DFT results

With DFT-PBE, we obtain for Heusler Co₂MnSb a density of 8.981 g/cm³, a mean distance to the nearest neighbour of 2.606 Å, a lattice constant a of 6.017 Å and a mean distance from Sb to its 8 nearest neighbours of 2.606 Å.
With DFT-PBE, we obtain for ordered HfSn₀.₅Si₀.₅O₄ in P-1 ((1+1) SL) a density of 7.611 g/cm³, a mean distance to the nearest neighbour of 1.927 Å, a lattice constant a of 4.749 Å, a lattice constant b of 5.582 Å, a lattice constant c of 5.607 Å and a mean distance from Sn to its 6 nearest neighbours of 2.082 Å.
With DFT-PBE, we obtain for CoCu in P4/nmm ((2+2) SL) a density of 8.873 g/cm³, a mean distance to the nearest neighbour of 2.472 Å, a lattice constant a of 2.545 Å, a lattice constant c of 7.076 Å, a mean distance from Cu to its 12 nearest neighbours of 2.560 Å and a mean distance from Co to its 12 nearest neighbours of 2.503 Å.
With DFT-PBE, we obtain for ordered ZnS₀.₅Te₀.₅ in P3m1 a density of 4.904 g/cm³, a mean distance to the nearest neighbour of 2.440 Å, a lattice constant a of 4.104 Å, a lattice constant c of 6.743 Å and a mean distance from S to its 4 nearest neighbours of 2.435 Å.